{"compound": "hydroxylated monoclinic HfO2(-111) slab carrying 2.3 terminal OH groups, 2.3 bridging OH groups and 2.3 H2O molecules per square nanometer of surface", "system": "O atom (bonded to Ru; accepting an H bond from O) of intact adsorbed RuO4, adsorbate coverage of 0.76 per nm²", "method": "r²SCAN on r²SCAN+rVV10 geometries", "remark": "a bond of the surface opens; less sure, as electrons probably drifted into a level that the hole pulls down", "Bader charge of O (with the core hole, counting its charge) [e]": -0.54, "adsorbate's gain of Bader electrons with the core hole (which overstates the charge transfer)": 0.54}
{"compound": "bare bixbyite In2O3(111)", "system": "surface O atom (bonded to 3 In, and to Hf of the adsorbate; 0.3 Å below the adsorbate-free surface's top heavy atom) beside intact adsorbed Hf(NEtMe)4, coverage 0.56 per nm²", "method": "r²SCAN on r²SCAN+rVV10 geometries", "Bader charge of O (ground state) [e]": -1.31, "Bader charge of O (with the core hole, counting its charge) [e]": -0.83}
{"compound": "p(2×2)-O/Ir(111) (0.25 ML, fcc hollow)", "system": "surface O atom (bonded to Ir, and to C of the adsorbate; 0.8 Å above the adsorbate-free surface's top heavy atom) beside intact adsorbed C2H2, adsorbate coverage of 0.98 per nm²", "method": "r²SCAN on r²SCAN+rVV10 geometries", "remark": "a bond of the surface opens", "Bader charge of O (ground state) [e]": -1.08, "Bader charge of O (with the core hole, counting its charge) [e]": -0.72}
{"compound": "hexagonal La2O3", "space_group": "P-3m1", "system": "Hf_La-V_O, charge state +3, at the O site coordinated by 4 La at 2.37–2.45 Å", "method": "DFT-r2SCAN", "Bader charge of O (mean over 2 atoms 1.8 Å from the defect's centre) [e]": -1.38, "Bader charge of O (one atom 1.9 Å from the defect's centre) [e]": -1.38, "Bader charge of O (mean over 3 atoms 3.1 Å from the defect's centre) [e]": -1.41, "Bader charge of La (one atom 3.1 Å from the defect's centre) [e]": 2.08, "Bader charge of La (mean over 2 atoms 3.2 Å from the defect's centre) [e]": 2.08, "Bader charge of O (mean over 3 atoms 3.9 Å from the defect's centre) [e]": -1.43}
{"compound": "HfZrO4", "space_group": "Pc", "system": "La on Hf's site next to W on Hf's site, polar orthorhombic phase, Hf and Zr in alternate (001) planes, charge +1", "method": "DFT-r2SCAN", "Bader charge of O (one atom 1.0 Å from the defect's centre) [e]": -1.11, "Bader charge of O (one atom 2.2 Å from the defect's centre) [e]": -1.30, "Bader charge of O (mean over 2 atoms 2.5 Å from the defect's centre, the lower in value of 2 sorts there) [e]": -1.27, "Bader charge of O (one atom 2.5 Å from the defect's centre, the higher in value of 2 sorts there) [e]": -1.23, "Bader charge of O (one atom 2.6 Å from the defect's centre) [e]": -1.30, "Bader charge of O (mean over 2 atoms 3.1 Å from the defect's centre) [e]": -1.33}
{"compound": "hydroxylated hexagonal (wurtzite) ZnO(10-10) with terminal OH at 3.0, bridging OH at 3.0 and H2O at 3.0 per nm²", "system": "surface O atom (bonded to H and Zn, and to Hf of the adsorbate; accepting an H bond from O; 0.1 Å above the adsorbate-free surface's top heavy atom) beside the adsorbed product of the step O-H* + Hf(NMe2)4 → O-Hf(NMe2)3* + HNMe2, adsorbate coverage of 0.75 per nm²", "method": "r²SCAN on r²SCAN+rVV10 geometries", "remark": "the product may have lower forms", "Bader charge of O (ground state) [e]": -1.30, "Bader charge of O (with the core hole, counting its charge) [e]": -0.88}
{"compound": "bare α-Al2O3(0001)", "system": "surface O atom (bonded to 5 Al; 2.2 Å below the adsorbate-free surface's top heavy atom) beside the adsorbed product of the step CCTBA → CO* + C11H10Co2O5* (CCTBA dissociates at its Co-C bond), coverage 0.73 per nm²", "method": "r²SCAN on r²SCAN+rVV10 geometries", "remark": "the product may have lower forms", "Bader charge of O (ground state) [e]": -1.70, "Bader charge of O (with the core hole, counting its charge) [e]": -0.99}
{"compound": "Si(100)-(2×1), with one F on each dimer atom", "system": "O atom (in CO2; bonded to C) of reacted CO2 (inserted into a surface Si-Si bond), coverage 0.85 per nm²", "method": "r²SCAN on r²SCAN+rVV10 geometries", "remark": "other products may be lower; less sure, as electrons probably drifted into a level that the hole pulls down", "Bader charge of O (with the core hole, counting its charge) [e]": -0.65, "adsorbate's gain of Bader electrons with the core hole (which overstates the charge transfer)": 0.47}